First-principles data

Calculations on IrRh2Co3Ni2 in C2/m with BEEF-vdW (remark: doubtful: it includes the strain energy of another functional's geometry) yield an enthalpy of mixing ΔH_mix from the I4/mmm end members IrRh2Ni5 and IrRh2Co5 of -4.997 meV/atom.